Simulation summary

When GaIn5Sc6 (Cmmm) is calculated with r2SCAN meta-GGA, the electric field gradient V_zz at Ga is -8.27 ×10²¹ V/m², the electric field gradient asymmetry η at the gallium nucleus is 0.02, the Ga quadrupolar coupling constant C_Q (absolute value) is 34.2 MHz and the highest NQR transition frequency for Ga is 17.1 MHz. When Ag5Ca3 (P-62m) is calculated with r2SCAN meta-GGA, the electric field gradient V_zz at Ca is 1.40 ×10²¹ V/m², the electric field gradient asymmetry η at the calcium nucleus is 0.62, the Ca quadrupolar coupling constant C_Q (absolute value) is 1.38 MHz and the highest NQR transition frequency for Ca is 0.283 MHz.